First-principles data

With r²SCAN, we obtain for a (111) slab of cubic Mg2Ge (outermost layer Mg, subsurface Ge, from the bulk band edges) an ionization energy of 3.22 eV.